First-principles data

Formula & Symmetry & System & Functional & Remark & Highest zone-center phonon [cm-1] \\
\hline
KCd₂InSe₄ & I-42m & +1% equibiaxial strain in (001) & r2SCAN & without LO-TO splitting & 219 \\